compound  space group  case  method  remark  average electron effective mass [m_0]
YAlN2  P3m1  -0.8% biaxial strain in the (0001) plane  PBE  -  0.33
Cs3LuH3Br3  R3m  at 1 GPa  PBEsol  -  1.53
Pb₂AlNbO₆  No. 123  -  PBE  doubtful  0.41
Rb₂PtC₂  No. 164  constrained to the K₂PtC₂ lattice  optB88-vdW  -  0.31
Sc₂InGa₂N₅  No. 71  constrained to the Sc₂InAl₂N₅ lattice  PBEsol  -  0.52
CsGeI₂Br  No. 47  [100] axis strained uniaxially by -1%  GLLB-SC  -  0.25
HfSnSSe₃  No. 156  ε_biax = +2% in the (0001) plane, all other strains zero  r²SCAN+D3(BJ)  -  0.45
Al3PAs2  I-4m2  -  LDA  doubtful  0.34
Mo4SeTe7  P3m1  +1.5% biaxial strain in the (0001) plane  PBE  doubtful: the gap is so narrow that the bands may be inverted  0.77
TaSbO5  I4mm  -  PBE  -  0.89
Mg₂GeSiN₄  No. 7  applied [100]–[010] shear of +1.5%  PBEsol  -  0.30
Sc₂In₂AlN₅  No. 160  -  revPBE  -  0.42
RbNa3O2  P-3m1  on the lattice of RbAg3O2  PBE+D3  doubtful: the gap is so narrow that the bands may be inverted  0.22
tetragonal lead(II) titanate  -  (110) biaxial strain, ε = -0.8%  LDA  doubtful  0.70
antifluorite dilithium telluride  -  under 2 GPa  RPBE  -  0.36
Mg₃ZnS₃Se  No. 25  (001) biaxial strain, ε = -3%  PBEsol  -  0.22